DFT results

According to rev-vdW-DF2, the reaction Ir(CH2CHCH2)3* → Ir(CH2CHCH2)2(CH2CHCH)* + H* on Ir(111) precovered with 7.4 O per nm² (1.61 nm² cell) (remark: this method missed its lab check on clean surfaces' barriers; the barrier may be too low, as DFT didn't follow the whole path) has an activation barrier from the adsorbed reactant of 0.88 eV.
At the HSE06-D3(BJ)//r2SCAN+rVV10 level, the ligand transfer F* + Si(CH3)4 → CH3* + SiF(CH3)3, which hands CH3 to a top Y atom (originally bonded to 3 O and 3 F) on fluorinated bixbyite Y2O3(111), F areal density 3.1 × 10¹⁴ cm⁻² (1.94 nm² cell) (remark: not checked against measurements; the reagent may bind far more strongly at the surface's O) shows an adsorption energy before reaction (negative if bound) of -0.59 eV.
According to r²SCAN, InN in the P63mc structure containing 4.5×10²⁰ selenium impurities per cubic centimeter on 1.39% of the nitrogen lattice positions (periodic array of neutral dopants, at the undoped r2SCAN lattice) (remark: not checked against measurements) has a mean linear lattice strain if the cell were freed of 0.329 %, a lattice strain along c if the cell were freed of 0.392 %, a lattice strain perpendicular to c if the cell were freed of 0.297 % and a linear lattice strain per dopant density of 7.38 Å³.
At the r²SCAN level, an O atom (bonded to 3 In and 1 Zn; 2.87 Å from the defect) at an O vacancy holding one H (charge +1; as H on metal; the missing O was bonded to 3 In and 1 Zn; nearest metals Zn at 1.8 Å, In at 2.2 Å, In at 2.3 Å, In at 2.8 Å and In at 2.9 Å) in amorphous In-Zn-O with In:Zn = 1:1 (remark: not checked against measurements; a learned potential made the glass; without the cell's charged background, about 0.2 eV higher per unit of positive charge; with the core hole its sign may differ) shows an initial-state O 1s binding-energy shift (relative to its element's mean in the defect-free film) of 0.26 eV and an initial-state O 1s binding-energy shift (relative to the same atom without the defect) of 0.01 eV.
According to optB86b-vdW, an AbA–BcB–CaC–BcB–CaC–BcB-stacked 6-layer WSe2 slab (sites lettered from the bottom, anions in capitals) (remark: not checked against measurements) has a valence band maximum relative to the vacuum above of -5.015 eV and a conduction band minimum relative to the vacuum above of -3.954 eV.
At the RPBE//rev-vdW-DF2 level, the reaction MoI4* → MoI3* + I* on Si-terminated tetragonal MoSi2(112) precovered with 19.4 Mo per nm² (1.24 nm² cell) (remark: the barrier may be too high, as the path starts above the reactants' lowest state; the surface itself rearranges; the layer rearranges into a lower form than its reference; only an estimate, as no saddle converged; further bonds break past the saddle) shows an energy of the transition state relative to the gas-phase reactant of -5.82 eV.
According to ωB97X-D3(BJ), the abstraction W(CH3)6(g) + CH3(g) → W(CH2)(CH3)5(g) + CH4(g) has a C-H distance (new bond in the second product) of 1.10 Å, a C-H Mayer bond order (new bond in the second product) of 1.00 and a Hirshfeld charge on the C in the second product of -0.17 e.
According to r2SCAN ΔSCF on r2SCAN+rVV10 geometries, an O atom (bonded to C; one of 2 alike) of intact adsorbed dicobalt hexacarbonyl tert-butylacetylene on structurally distorted (100)-oriented cubic TaN with a bare surface (coverage 0.65 per nm²) (remark: its lab check passed, but had no case like this; the thin slab distorts; the surface is metastable, as it has a lower form; a lower magnetic state wasn't used; partly dissociated, with a bond stretched by over 18%; the slab is probably too thin, so it may be 0.4 eV off; a charge-transfer final state, so the main line may lie higher) has a core-level O 1s binding energy (from the Fermi level, calibrated to one measured line) of 532.74 eV.
At the r²SCAN level, Li on Al's site in α-Al2O3 (R-3c) (net spin 1 μB at charge -1 and 0 μB at charge -2) (remark: less sure for a partly filled level; such values missed their lab check) shows an effective phonon energy (charge -1, along the -1/-2 configuration coordinate) of 64 meV, a relaxation energy (charge -2, from the geometry of charge -1) of 0.61 eV, a Huang Rhys factor (charge -2, from the geometry of charge -1) of 6.6, an effective phonon energy (charge -2, along the -1/-2 configuration coordinate) of 72 meV and an emission width at 0 K (electron capture at charge -1) of 0.58 eV.
At the r²SCAN level, Rh on C's site in Ti3SiC2 (P63/mmc) (remark: not checked against measurements) shows a solution energy (against bulk Rh and diamond) of 4.88 eV.
At the r2SCAN on r2SCAN+rVV10 geometries level, a surface In atom (bonded to 4 O and F, and to Cl of the adsorbate; 1.2 Å below the adsorbate-free surface's top heavy atom) beside reacted SiMe3Cl (split into C3H9FSi (with F from the slab, with no bond to the surface) and Cl (on In)) on fluorinated bixbyite In2O3(111), with 3.4 bridging F per nm² (coverage 0.56 per nm²) (remark: other products may be lower) shows a Bader charge of In (ground state) of 1.93 e and a Bader charge of In (with the core hole, counting its charge) of 2.34 e.
According to harmonic transition-state theory on rev-vdW-DF2, the reaction Ti(NH2)Cp2* → TiCp2* + NH2* on N/Ti-terminated TiN(100) (remark: this method missed its lab check on barriers) has a log10 of the forward rate constant in s⁻¹ (200 °C) of -3.9, a log10 of the forward rate constant in s⁻¹ (300 °C) of -0.9, a log10 of the forward rate constant in s⁻¹ (400 °C) of 1.3 and a log10 of the backward rate constant in s⁻¹ (300 °C, per site at unit coverages) of 10.2.
At the r2SCAN+rVV10 level, Pca2₁ HfO2 with 6.25% Nd on cation sites, compensated by vacancies on 1.56% of O sites ((001) film at 0% biaxial strain, one quasi-random Hf30Nd2O63 cell, uniform polarization reversal with oxygen crossing the cation planes, through Pbcm) (remark: not checked against measurements) shows a switching barrier of 156.8 meV per formula unit, an energy of the reversed state relative to the start, with the dopants left in place of 4.9 meV per formula unit and a spontaneous polarization (half the charge switched along c) of 66.6 μC/cm².
At the rev-vdW-DF2//r2SCAN+rVV10 level, the reaction SiH4(g) → SiH3* + H* (dissociative adsorption; SiH3 goes to the As atom and H to the In atom) at a threefold atom at the trench's edge and the dimer atom that it bears (bare In and bare As) on clean InAs(001)-β2(2×4) (2.96 nm² cell) (remark: not checked against measurements) shows an adsorption energy before reaction (negative if bound) of -0.29 eV and a reaction energy (from the separated reactants to the product) of -0.24 eV.
According to RPBE on r2SCAN geometries, Au incorporated on the Si sublattice (Au_Si) in trinickel silicide (No. 221) (rich limits set by the pure elements or spontaneous vacancies, ignoring other compounds) (remark: not checked against measurements) has a solution energy (Ni-rich, Au from bulk Au) of 1.12 eV and a solution energy (Si-rich, Au from bulk Au) of 2.82 eV.
According to ωB97X-D3(BJ), the reactant complex of the gas-phase ligand exchange Ti(CH3)2Cp2 + AlCl3 → Ti(CH3)2CpCl + AlCpCl2 (singlet) has a Ti-C distance (bond that the reaction breaks) of 2.34 Å, a Ti-C Mayer bond order (bond that the reaction breaks) of 2.12, a Al-Cl distance (bond that the reaction breaks) of 2.13 Å, a Al-Cl Mayer bond order (bond that the reaction breaks) of 1.10, a Ti-Cl distance (bond that the reaction forms) of 5.00 Å and a Ti-Cl Mayer bond order (bond that the reaction forms) of 0.00.